Simulation summary

formula  space group  system  theory  remark  result
anatase titanium dioxide  I41/amd  substitutional magnesium impurity at the titanium site (MgTi), charge -1, spin 1/2, about C2v symmetry  r²SCAN on HSE06 geometries  this charge is never the stable one  total spin population on the Mg atoms 0.00 electrons; total spin population on the O atoms 1.06 electrons; total spin population on the Ti atoms -0.06 electrons
MgO  Fm-3m  vacancy of Mg, charge +2, spin 2, about D4h symmetry  DD-PBE0 on HSE06 geometries  HSE06, which gave the structure, may spread the hole too far  total spin population on the Mg atoms -0.06 electrons; total spin population on the O atoms 4.06 electrons
monoclinic ZrO2  P21/c  Mg on Zr's site, charge -1, spin 1/2, about C1 symmetry  DD-PBE0 on HSE06 geometries  this charge is never the stable one  total spin population on the Mg atoms 0.00 electrons; total spin population on the O atoms 1.03 electrons; total spin population on the Zr atoms -0.03 electrons
beta-Si3N4  P63/m  Mg on Si's site next to a vacancy of N, charge -2, spin 1/2, on the N site with 3 Si at a mean 1.73 Å, about Cs symmetry  r²SCAN on HSE06 geometries  -  total spin population on the Mg atoms 0.08 electrons; total spin population on the N atoms 0.27 electrons; total spin population on the Si atoms 0.65 electrons
zinc oxide (ZnO)  -  magnesium–vacancy complex (MgZn–VZn), charge -1, spin 1/2, about Cs symmetry  PBEsol on HSE06 geometries  -  total spin population on the Mg atoms 0.00 electrons; total spin population on the O atoms 0.87 electrons; total spin population on the Zn atoms 0.13 electrons
α-quartz silica  P3221  magnesium–nitrogen complex (MgSi–NO), charge 0, spin 1/2, about C1 symmetry  DD-PBE0 on HSE06 geometries  -  total spin population on the Mg atoms 0.00 electrons; total spin population on the N atoms 0.75 electrons; total spin population on the O atoms 0.23 electrons; total spin population on the Si atoms 0.02 electrons
rutile tin dioxide  -  substitutional magnesium impurity at the tin site (MgSn), charge 0, spin 1, about C2v symmetry  HSE06 hybrid DFT  -  total spin population on the Mg atoms -0.01 electrons; total spin population on the O atoms 2.04 electrons; total spin population on the Sn atoms -0.03 electrons
diamond cubic Si  Fd-3m  Mg on Si's site, charge +1, spin 3/2, about Td symmetry  DD-PBE0 on HSE06 geometries  -  total spin population on the Mg atoms 0.30 electrons; total spin population on the Si atoms 2.70 electrons